DFT results

| Compound | Space group | Case | Theory | Result |
|---|---|---|---|---|
| Fe2Co3Ni3 | P-4m2 | Mn substituting for Fe (next to 8 Co and 4 Ni), 1 in 8 | DFT-PBEsol | ΔE$_{sub}$ 0.3 eV |
| (010)-oriented Ba$_2$GeNAs surface | P2$_1$/m, #11 | 4.2 Å thin film | HSE12 | EA 2.0 eV |